Calculations on Pt₂O₃ (platinum(III) oxide) in Cmmm, orthorhombic with r²SCAN yield a states at Fermi level with spin-orbit coupling of 0.35 per eV per atom and a cohesive energy with spin-orbit coupling of 4.24 eV/atom.
With r²SCAN, we obtain for Ca3Pd4Sb2 in C2/m a states at Fermi level with spin-orbit coupling of 0.22 per eV per atom.
With r²SCAN, we obtain for Cu5Au5Al2 in C2/m a states at Fermi level with spin-orbit coupling of 0.31 per eV per atom.
With r2SCAN+rVV10, we obtain for Tl₂Sn₂Se₃ in C2/m, monoclinic a states at Fermi level with spin-orbit coupling of 0.002 per eV per atom.